Computed values

Formula; Symmetry; Method; Result
Rb2SeCl4Br2; I4/mmm; PET-OMat-S+D3(BJ) (machine-learned potential); average volume per atom 29.7 Å³/atom
C4H10F4SnS2; P2_1/c; HSE06+D3; conduction-band effective mass 2.63 m_0